First-principles data

| Formula | Symmetry | Theory | Result | observed |
|---|---|---|---|---|
| trigonal BiInTeO₆ | P3̄1c | DFT-r2SCAN | density 7.33 g cm⁻³; E_compound − E_competing phases 16 meV/atom; cohesive energy 4.06 eV atom⁻¹ | - |
| triclinic OsMo₇Se₁₆ | P1 | r2SCAN+rVV10 | density 7.10 g cm⁻³; E_compound − E_competing phases 70 meV/atom; cohesive energy 4.54 eV atom⁻¹ | - |
| triclinic Ni₇SnTa₁₆O₄₈ | P1̄ | r2SCAN+U | density 8.38 g cm⁻³; E_compound − E_competing phases 29 meV/atom | - |
| orthorhombic La₂PdO₄ | Cmce | DFT-r2SCAN | density 7.04 g cm⁻³; E_compound − E_competing phases 24 meV/atom; cohesive energy 6.17 eV atom⁻¹ | La2PdO4 (I4/mmm): density 7.177 g/cm³ (powder, X-ray) |
| Y4O | C2/c | r2SCAN+rVV10 | density 4.28 g cm⁻³ | - |
| orthorhombic SrCaCuGe₃ | Fmmm | r2SCAN+rVV10 | density 5.06 g cm⁻³; E_compound − E_competing phases 1 meV/atom; cohesive energy 4.03 eV atom⁻¹; density of states at the Fermi level 0.15 per eV per atom | - |
| Mo3NiB3 | Cmcm | DFT-r2SCAN | density 8.77 g cm⁻³; E_compound − E_competing phases -3 meV/atom; cohesive energy 6.23 eV atom⁻¹; density of states at the Fermi level 0.35 per eV per atom | - |
| Y2SiTe | R-3m | DFT-r2SCAN | density 5.02 g cm⁻³; E_compound − E_competing phases 11 meV/atom; cohesive energy 5.09 eV atom⁻¹; density of states at the Fermi level 0.11 per eV per atom | - |
| Rh4GeSb3 | Pm | DFT-r2SCAN | density 9.93 g cm⁻³; E_compound − E_competing phases 11 meV/atom; cohesive energy 4.70 eV atom⁻¹; density of states at the Fermi level 0.38 per eV per atom | - |
| tetragonal Mg₄Cd₂N | I4₁/amd | DFT-r2SCAN | density 4.51 g cm⁻³; E_compound − E_competing phases 56 meV/atom; cohesive energy 2.30 eV atom⁻¹; density of states at the Fermi level 0.29 per eV per atom | - |
| defect chalcopyrite CdIn2Te4 | I-4 | r2SCAN+rVV10 | density 5.73 g cm⁻³; E_compound − E_competing phases -18 meV/atom; cohesive energy 2.85 eV atom⁻¹ | density 5.9 g/cm³ (defect chalcopyrite) |
| orthorhombic Zr₃TlO | Cmcm | DFT-r2SCAN | density 8.86 g cm⁻³; E_compound − E_competing phases 43 meV/atom; cohesive energy 5.63 eV atom⁻¹; density of states at the Fermi level 0.53 per eV per atom | - |
| chalcopyrite CuGaSe₂ | - | r2SCAN+rVV10 | density 5.61 g cm⁻³; E_compound − E_competing phases -40 meV/atom; cohesive energy 3.69 eV atom⁻¹ | density 5.57 g/cm³ (chalcopyrite, X-ray density, X-ray diffraction), cohesive energy 3.456 eV per atom (mass spectrometry) |
| hexagonal CaCoOSe | P6₃mc | r2SCAN+rVV10 | density 4.51 g cm⁻³; E_compound − E_competing phases 13 meV/atom; cohesive energy 4.97 eV atom⁻¹ | - |
| V2MnSi6 | C222 | DFT-r2SCAN | density 4.96 g cm⁻³; E_compound − E_competing phases 22 meV/atom; cohesive energy 4.88 eV atom⁻¹; density of states at the Fermi level 0.24 per eV per atom | - |
| orthorhombic Y₂Ir₂Al | Immm | DFT (LDA) | density 10.18 g cm⁻³; E_compound − E_competing phases -20 meV/atom; density of states at the Fermi level 0.52 per eV per atom | - |
| triclinic Cu₇ZnCr₈O₃₂ | P1̄ | r2SCAN+U | density 4.23 g cm⁻³; E_compound − E_competing phases 5 meV/atom | - |
| hexagonal HoRhIn | P6̄2m | DFT-r2SCAN | density 10.20 g cm⁻³; E_compound − E_competing phases 7 meV/atom; density of states at the Fermi level 0.58 per eV per atom | - |
| orthorhombic CsP₅ | Pmc2₁ | r2SCAN+rVV10 | density 2.98 g cm⁻³; E_compound − E_competing phases -2 meV/atom; cohesive energy 3.41 eV atom⁻¹ | - |
| monoclinic HgZn₂Se₃ | Cc | DFT-r2SCAN | density 6.35 g cm⁻³; E_compound − E_competing phases 11 meV/atom; cohesive energy 2.48 eV atom⁻¹ | - |
| orthorhombic Mo₇ReS₁₆ | Amm2 | r2SCAN+rVV10 | density 5.25 g cm⁻³; E_compound − E_competing phases 40 meV/atom; cohesive energy 5.05 eV atom⁻¹ | - |
| Zr5Pt3 | P63/mcm | DFT-r2SCAN | density 10.86 g cm⁻³; E_compound − E_competing phases 16 meV/atom; cohesive energy 6.59 eV atom⁻¹; density of states at the Fermi level 0.97 per eV per atom | - |
| Y3Mo(PO4)4 | P1 | DFT-r2SCAN | density 4.51 g cm⁻³; E_compound − E_competing phases 83 meV/atom; cohesive energy 6.12 eV atom⁻¹ | - |
| YMgNi2Sn2 | P-3m1 | DFT-PBEsol | density 6.98 g cm⁻³; density of states at the Fermi level 0.60 per eV per atom | - |